Computed values

r2SCAN+rVV10 predicts that a surface Co atom (bonded to 9 Co, and to C and 2 Co of the adsorbate; 0.1 Å above the adsorbate-free surface's top heavy atom) beside the adsorbed product of the step CCTBA → CO* + C11H10Co2O5* (CCTBA dissociates at its Co-C bond) on adsorbate-free Co(0001) (at a coverage of 1.19/nm²) (remark: the product may have lower forms) has a shortest Co–Co bond length of 2.40 angstrom, a longest Co-Co bond distance of 2.55 angstrom, a Co–C bond length to the adsorbate of 2.05 angstrom, a shortest bond length Co-Co (to the adsorbate) of 2.47 Å and a longest bond length Co-Co (to the adsorbate) of 2.79 Å.